Mn_1 on Ni(111) was studied in transition-state theory on r2SCAN+rVV10 with RPBE's prefactor (remark: this method missed its lab check on barriers; only a scale, as the barrier is under 3 kT), where its hopping rate per path in the easiest direction at 25 °C equals 9.5e+10 s⁻¹, its hopping rate per path in the easiest direction at 100 °C equals 1.7e+11 s⁻¹, its hopping rate per path in the easiest direction at 250 °C equals 3.3e+11 s⁻¹ and its hopping rate per path in the easiest direction at 400 °C equals 4.8e+11 s⁻¹.